First-principles data

* Zr4CuC2N (R-3m), (11-20) facet, 4.9 Å film: SOGGA E_vac − E_F 3.1 eV
* ordered Cd0.5Zn0.5Se0.5Te0.5 (Cc), (010) facet, 12.9 Å film: DFT-HSE06 mean distance to the closest neighbouring atom 2.547 Å, vertical distance between the film's topmost and bottommost nuclei 11.58 Å, minimum interatomic distance 2.418 Å
* Cr3Co (Pm-3n), neutral Cr-site vacancy, 32-atom cell: DFT-r2SCAN (remark: doubtful) mean density of states in a window of roughly ±0.4 eV centred on E_F 0.985 states/eV per atom, near-E_F spin polarization 0.46 %, total spin magnetic moment of the cell 7.291 μB, maximum site-projected spin moment 2.525 μB
* MgLa2GeO6 (R-3), Ir substituting for Mg, 1 in 4: AM05 total spin magnetic moment of the cell 1 μB, maximum site-projected spin moment 0.627 μB
* Pt2AgB (R3m): PET-MAD-S 1.6 (machine-learned potential) lowest zone-center optical phonon frequency (negative if imaginary) 54.78 cm⁻¹
* ordered Cs0.5Rb0.5C (Pnma), neutral C-site vacancy, 32-atom cell: DFT-r2SCAN average displacement of first-nearest-neighbor atoms away from the defect site -0.610 Å, maximum change in position of a host atom 0.625 Å
* BaCoSi2 (Pmmn): optB88-vdW mean density of states in a window of roughly ±0.4 eV centred on E_F 0.541 states/eV per atom
* Ti4CoCu3 (I4mm): optPBE-vdW (remark: doubtful: it includes the strain energy of another functional's geometry) formation enthalpy -0.1 eV atom⁻¹